Computed values

## gaseous Hf(SiCl3)(NMe2)3, name: tris(dimethylamido)(trichlorosilyl)hafnium
ωB97M-V//ωB97X-D3(BJ) results
Hf 5d component of the MO hosting the attached electron after geometry relaxation of the anion: 60 %
Si 3p component of the MO hosting the attached electron after geometry relaxation of the anion: 14 %
Cl 3p component of the MO hosting the attached electron after geometry relaxation of the anion: 7 %
fraction of the relaxed anion's excess-electron orbital outside the occupied free-atom shells: 10 %
root-mean-square orbital radius r_rms of the excess electron (relaxed anion): 2.0 Å